First-principles data

Substitutional Cl on the Al site in Al₅Mo [R3̄c] (Wyckoff position 12c (Al)) was studied in r2SCAN meta-GGA, where its relaxation volume in a 192-site supercell equals 8.2 Å^3, its distance from the point-defect atom to the closest aluminum atom equals 2.37 Å and its displacement of the Cl defect atom from its site center equals 0.62 Å.
Within RPBE, Sn_Ta in rock-salt tantalum(IV) carbide [No. 225] (remark: not checked against measurements) is found to have a relaxation volume of 4.7 Å^3, a slope of the defect formation energy versus biaxial strain in the (001) plane (tensile positive) of -150 meV/% and a strain derivative of the defect formation energy under uniaxial tension along [100] of -64 meV/%.
Within r2SCAN meta-GGA, Mg_Ga in gallium mononitride (most stable configuration of each charge state) (remark: not checked against measurements) is found to have a relaxation volume ΔV_rel of the -1 charge state, Fermi energy at the valence band edge of 2.9 Å^3, a charge-state -1 relaxation volume, Fermi level pinned to the conduction band edge of -2.8 Å^3, a rate of change of the formation energy with equibiaxial tensile strain in (001), charge -1, Fermi level at the top of the valence band of -37 meV/% and a dE^f/dε under [100] uniaxial tension, charge state -1, EF = EV of -12 meV/%.
Within r2SCAN meta-GGA, Hf_i in α-quartz silicon(IV) oxide [No. 154] (most stable configuration on the diffusion path) (remark: depends on the cell's size; a rival form or path lies close; not checked against measurements) is found to have a relaxation volume ΔV_rel of the +4 charge state, Fermi energy at the valence band edge of -20.7 Å^3 and a charge-state +4 relaxation volume, Fermi level pinned to the conduction band edge of 39.0 Å^3.
Within r²SCAN (VASP), P_As at the (111) intrinsic stacking fault in indium monoarsenide [No. 216] (q = 0) is found to have a V_rel (far from the fault) of -5.5 Å^3.
Ni_Al in C16 copper dialuminide was studied in r2SCAN meta-GGA (remark: not checked against measurements), where its relaxation volume equals -7.1 Å^3, its slope of the defect formation energy versus biaxial strain in the (001) plane (tensile positive) equals 10 meV/% and its strain derivative of the defect formation energy under uniaxial tension along [100] equals 3 meV/%.
The v_Rh-Cr_Rh complex in elemental rhodium (most stable configuration on the diffusion path) was studied in DFT (PBEsol) (remark: this method missed its lab check), where its relaxation volume equals -6.6 Å^3.
Within HSE06 hybrid DFT, the Si_Ga-N_O complex in indium gallium zinc oxide [No. 10] (cation-ordered cell, minimum-energy defect configuration for every charge state) (remark: not checked against measurements) is found to have an Ω_rel at q = 0 of -2.5 Å^3, a slope of the defect formation energy versus biaxial strain in the (001) plane (tensile positive) for charge state 0 of 95 meV/% and a ∂E_form/∂ε for [100] uniaxial loading with free lateral relaxation, tensile strain positive, charge 0 of 14 meV/%.
Within DFT (PBEsol), Ga_Ir in iridium (remark: this method missed its lab check) is found to have a relaxation volume of 0.0 Å^3, a slope of the defect formation energy versus biaxial strain in the (111) plane (tensile positive) of -1 meV/% and a strain derivative of the defect formation energy under uniaxial tension along [100] of 0 meV/%.
Ge on Zr's site next to a vacancy of O in monoclinic ZrO2 [P21/c] (in its lowest form at each charge) was studied in r2SCAN meta-GGA (remark: not checked against measurements), where its relaxation volume ΔV_rel of the -1 charge state, Fermi energy at the valence band edge equals 4.9 Å^3 and its charge-state -1 relaxation volume, Fermi level pinned to the conduction band edge equals 4.8 Å^3.
Within HSE06 hybrid DFT, the v_Si-C_Si complex in elemental silicon (most stable configuration of each charge state) is found to have a relaxation volume ΔV_rel of the +1 charge state, Fermi energy at the valence band edge of -23.9 Å^3, a charge-state +1 relaxation volume, Fermi level pinned to the conduction band edge of -26.7 Å^3, a rate of change of the formation energy with equibiaxial tensile strain in (001), charge +1, Fermi level at the top of the valence band of 184 meV/%, a minimum ∂E_form/∂ε over orientations, uniaxial tension along [110] with lateral relaxation, charge state +1, Fermi level at Ev of 9 meV/% and a maximum strain derivative of the defect formation energy over orientations, uniaxial tension along [110], charge state +1, Fermi level at the VBM of 163 meV/%.
Within DD-r²SCAN, O_P in gallium monophosphide (most stable configuration of each charge state) (remark: not checked against measurements) is found to have a relaxation volume ΔV_rel of the +1 charge state, Fermi energy at the valence band edge of -10.2 Å^3, a charge-state +1 relaxation volume, Fermi level pinned to the conduction band edge of -13.1 Å^3, a rate of change of the formation energy with equibiaxial tensile strain in (001), charge +1, Fermi level at the top of the valence band of 66 meV/%, a minimum ∂E_form/∂ε over orientations, uniaxial tension along [110] with lateral relaxation, charge state +1, Fermi level at Ev of 0 meV/% and a maximum strain derivative of the defect formation energy over orientations, uniaxial tension along [110], charge state +1, Fermi level at the VBM of 65 meV/%.
Within r2SCAN meta-GGA, Ag on Co's site in CoSi [P213] is found to have a relaxation volume in a 216-site supercell of 9.0 Å^3, a distance from the point-defect atom to the closest silicon atom of 2.44 Å and a Bader charge on the Ag point-defect atom of -0.46 e.
Sb_Si in CaF2-type cobalt disilicide was studied in DFT (PBEsol) (remark: not checked against measurements), where its relaxation volume equals 9.7 Å^3, its slope of the defect formation energy versus biaxial strain in the (001) plane (tensile positive) equals -92 meV/% and its strain derivative of the defect formation energy under uniaxial tension along [100] equals -29 meV/%.
Ge_Nb in columbium was studied in RPBE (remark: the same calculation in PBEsol missed its lab check), where its relaxation volume equals -3.6 Å^3, its slope of the defect formation energy versus biaxial strain in the (110) plane (tensile positive) equals 19 meV/% and its strain derivative of the defect formation energy under uniaxial tension along [100] equals 11 meV/%.
Within RPBE, Cd_Ru in B2 ruthenium monoaluminide (remark: not checked against measurements) is found to have a relaxation volume of 7.0 Å^3, a slope of the defect formation energy versus biaxial strain in the (001) plane (tensile positive) of -90 meV/% and a strain derivative of the defect formation energy under uniaxial tension along [100] of -31 meV/%.